Calculated properties

Task: estimate the GFN1-xTB (tight binding) result for C$_5$Si$_7$ [Cm].
Answer: V/N 13.1 Å3/atom

Q: What does HSE06 give for WMo2Si6 [C222] (+2% uniaxial strain along [100], other dimensions held) (remark: doubtful: the step to a band edge, which was taken from another method's bands, may not hold here)?
A: The computed smallest valence-to-conduction band gap at the same k-point is 0.968 eV.